Calculated properties

* γ-titanium aluminide, -1% strain applied along the [100] axis: EAM (force field) E_strain 0.956 meV/atom, uniaxial stress σ (positive in tension) -1.859 GPa